First-principles data

Formula	Symmetry	System	Theory	Result
trigonal GdO3Sc	P3m1	-	r2SCAN+rVV10	largest on-site spin moment 6.742 μB
tetragonal HfO9Sr3Ti2	P4/mmm	+0.5% biaxial strain in the (100) plane	DFT (r2SCAN)	lattice constant c 11.95 Å; calculated density 5.918 g/cm3; average nearest-neighbor distance 2.132 Å; shortest center-to-vertex distance in the Hf coordination polyhedron 1.992 Å; longest Hf bond length in the first coordination shell 2.092 Å; lattice strain Δd/d0 of the (100) planes -0.262 %
cubic BaPtSi	P213	-	PET-OMat-S (machine-learned potential)	average volume per atom 25.4 A^3/atom
tetragonal Cs2I6Pd	I4/mmm	-	HSE06@PBE	theoretical min. direct gap 1.250 eV